compound & space group & system & functional & remark & result \\
\hline
Hf3Zr3PtCu & R3 & - & optPBE-vdW & - & volume 20.1 Å³/atom \\
C$_{10}$H$_{12}$As$_{2}$O$_{8}$S$_{2}$ & P-1 & - & HSE06+D3(BJ) & doubtful: the cell isn't fully relaxed & volume 10.5 Å³/atom \\
SnKCs$_{2}$OF$_{5}$ & I4mm & - & HSE06 & - & calculated band gap 4.71 eV \\
GaVO4 & Pnc2 & on the lattice of GaNbO4 & r2SCAN & - & mean distance to the nearest neighbour 1.830 Å; mean distance from the V site to its 6 nearest neighbours 1.958 Å \\
GaCr$_{2}$VO$_{6}$ & R3 & - & MVS & not the ground state & net magnetic moment 0.80 μB/atom \\
AlScAg$_{2}$S$_{2}$Te$_{2}$ & C2 & with the lattice vectors of Ag$_{2}$AlGaS$_{2}$Te$_{2}$ & HSE06 & - & calculated smallest direct gap 2.301 eV \\
In$_{2}$Si$_{2}$S$_{5}$O & Cm & - & PBEsol & - & formation energy -0.76 eV/atom \\
CoFeMoGe & F-43m & - & PBEsol & - & elastic Debye temperature 381.0 K \\
MoW$_{2}$Ta$_{3}$ & Cmmm & -1% isotropic strain within the (100) plane & r2SCAN & - & density of states within about 0.4 eV of the Fermi level 0.725 states/eV per atom; mean in-plane stress, positive in tension -3.310 GPa \\
AuScBa$_{2}$S$_{6}$ & Fm-3m & - & PBEsol & - & calculated band gap 0.00 eV \\
In$_{3}$AgAu$_{2}$Ca$_{3}$ & P-62m & - & SG4 & - & formation energy -0.56 eV/atom \\
Co$_{5}$Y$_{2}$P$_{2}$ & P4/mmm & -3% isotropic strain within the (001) plane & HSE06 & - & calculated band gap 0.00 eV \\